Formula & Symmetry & Case & experiment & Functional & Remark & Result \\
\hline
murashkoite (FeP) & - & -2% biaxial strain in the (001) plane & unstrained FeP (MnP type, Pnma): ordered moment = 0.41 μB (for Fe, double-helix order) & GGA-PBEsol & not the ground state & density of states within about 0.2 eV of the Fermi level 0.410 states/eV per atom; spin polarisation near the Fermi level -26.56 %; largest spin moment on one atom 0.328 μB; energy relative to the unstrained cell 12.02 meV/atom; mean in-plane stress, positive in tension -9.148 GPa \\
h-BN & P63/mmc & -2.4% biaxial strain in the (0001) plane & unstrained BN (hexagonal, P63/mmc): a = 2.5, c = 6.7 Å, density = 2.27 g/cm³ (ceramic, sintered) & rVV10 & - & lattice constant a 2.459 Å; lattice constant c 6.628 Å; density 2.375 g/cm³; mean distance to the nearest neighbour 1.420 Å; shortest distance from B to its first shell of neighbours 1.420 Å; longest distance from B to its first shell of neighbours 1.420 Å \\
In2Si2O7 & C2/m & +0.75% biaxial strain in the (100) plane & - & PBE+D3(BJ) & doubtful & hole mass (harmonic mean over directions) 2.081 m_e \\
Mn6AgZnN2 & P4/mmm & - & - & GGA-PBEsol & - & lattice constant a 3.765 Å; lattice constant c 7.701 Å; density 8.076 g/cm³; mean distance to the nearest neighbour 2.042 Å; shortest distance from Mn to its first shell of neighbours 1.888 Å; longest distance from Mn to its first shell of neighbours 1.948 Å \\